Simulation summary

Bi2Br5Cl, sheet by optB88-vdW (remark: doubtful) → ionization potential 7.55 eV
CdCl2 (space group R-3m), sheet, 4 layers by PBE+D3(BJ) → ionization potential 7.94 eV
3R-gallium(II) selenide, two-dimensional crystal, 2 layers thick by r2SCAN+D4 → ionization potential 5.72 eV; vs observed: GaSe (phase not stated): ionisation energy = 5.4 eV
CuPt-ordered InP0.5As0.5 (space group R3m), (11-20) facet, film thickness 6.3 Å by HSE06@PBE → ionization potential 5.41 eV
Janus SnSSe (space group P3m1), sheet, 5 layers by HSE06@PBE (remark: doubtful) → ionization potential 5.72 eV
Bi3Sb3Se5S4, two-dimensional crystal by PBE+D3(BJ) → ionization potential 5.66 eV
B3 aluminium phosphide, (110) facet, film thickness 11.6 Å by r2SCAN meta-GGA → ionization potential 6.02 eV
2H-gallium(III) arsenide, (11-20) facet, film thickness 12.0 Å by PBE+D3 → ionization potential 4.86 eV; vs observed: GaAs (F-43m): ionisation energy = 5.56 eV
rocksalt calcium monotelluride, (001) facet, film thickness 18.9 Å by HSE06 hybrid DFT → ionization potential 5.07 eV
HfPtS4 (space group P2/m), two-dimensional crystal, 2 layers thick by r2SCAN+rVV10 (remark: doubtful: the cells may differ in a second way, such as a distortion that only some of them made, so their differences needn't come from the stated change) → ionization potential 6.49 eV
beta-indium(II) selenide, two-dimensional crystal, 3 layers thick by DFT-LDA → ionization potential 5.74 eV
chalcopyrite lithium gallium ditelluride, (110) facet, film thickness 4.5 Å by DFT (PBE) → ionization potential 5.87 eV
ordered MoS1.5Te0.5 (space group P21/m), two-dimensional crystal, 2 layers thick by PBE+D3(BJ) → ionization potential 5.88 eV
ordered Ba0.5Sr0.5FI (space group P21/m), (010) facet, film thickness 4.6 Å by HSE06@PBE → ionization potential 7.00 eV
lonsdaleite-type elemental tin, (0001) facet, H-terminated 3.9 Å slab by DFT (PBE) → ionization potential 4.96 eV
AgCuI2 (space group P3m1), (11-20) facet, film thickness 4.3 Å by DFT (PBE) → ionization potential 5.05 eV